First-principles data

| Formula | Case | Functional | Remark | Result |
|---|---|---|---|---|
| CO2(ads) → CO(ads) + O(ads) on Ru(0001) with a preadsorbed CO density of 5.9 nm⁻² | periodic surface cell of 1.02 square nanometres | rev-vdW-DF2 | not checked against measurements | energy change of the surface reaction, each species adsorbed on its own -1.25 eV |
| Cl-covered Si(001)-2×1 | reaction SiCl2(g) + Cl* → SiCl3* (insertion in a surface bond) at a surface Si atom, 2.36 nm² cell | r²SCAN+rVV10 | - | zero-point vibrational contribution to the activation energy out of the adsorbed precursor state 0.00 eV; zero-point vibrational energy (ZPVE) correction to the TS energy, relative to the separated reactants 0.02 eV; ZPE contribution to the adsorption energy of the precursor state before reaction 0.01 eV; change in zero-point energy from the separated reactants to the product 0.07 eV |
| gas-phase ion-pair formation e⁻ + aniline → Ph⁺ + NH2⁻ + e⁻ | - | PBE0-D3(BJ)//ωB97X-D3(BJ) | not checked against measurements | Eth (thermochemical, 0 K) 12.11 eV |
| α-cristobalite SiO2(101) with 4.9 NH2 per nm² | band of the rock of CH3 bonded to C (mixed with the rock of CH2 bonded to C and N; the 4th highest in wavenumber of 4 such; 2 modes per cell) at the reacting site after the step N-H* + Hf(NEtMe)4 → N-Hf(NEtMe)3* + HNEtMe, 1.6 nm² cell | GGA-PBEsol | not checked against measurements; one of several forms of this termination; the product may have lower forms | IR band intensity per simulation cell (electric field along the surface normal) 3.1 km/mol |
| monoclinic Hf0.5Zr0.5O2, space group P21/c, doped with magnesium (3.12% of cation sites) and containing 1.56% compensating oxygen vacancies | film constrained in plane to the (001) net of the polar phase, biaxially strained by -3%, own lowest-energy orientation, alloy modeled by one Zr16Hf15MgO63 SQS | HSE06 on r²SCAN+rVV10 geometries | not checked against measurements | relative energy with respect to the ferroelectric Pca2_1 film -49.0 meV per formula unit |
| w-BeO:Mg with Mg at 8.33% of cation sites | zero external stress, random alloy modelled by one Be44Mg4O48 SQS | LDA | not checked against measurements | low-frequency dielectric constant for E ⊥ c, clamped cell 6.86; static dielectric constant along c at fixed strain 7.82; high-frequency dielectric constant perpendicular to the c axis 3.09; optical dielectric constant along the c-axis 3.15 |
| substitutional V on the Nb site at the 180° (11-20) domain wall of LiNbO3 (R3c) | Y-type wall, q = 0, defect at (0.5, 0.5, 0.5) in the rhombohedral cell of the paraelectric parent, 82 Å² of wall per defect | r²SCAN+rVV10 | - | minimum V bond length at the lowest-energy domain-wall site 1.72 angstrom; AIM charge of V (Bader partitioning) at its optimal site at the domain wall 2.35 e; d_min(V) in the preferred domain 1.72 angstrom; V Bader charge in the more stable domain 2.35 e |
| gaseous SiMe2Cl2 | name: dichlorodimethylsilane | ωB97M-V//ωB97X-D3(BJ) | not checked against measurements; the ion is at best metastable | vertical electron detachment energy of the anion 2.07 eV |